DFT results

According to DFT-PBE, Mo2N (space group I41/amd) (+2% biaxial strain in the (110) plane, other dimensions held) has a mean nearest-neighbor separation of 2.112 Å, a minimum first-shell distance around Mo of 2.112 Å and a maximum distance from Mo to its first-shell neighbors of 2.149 Å.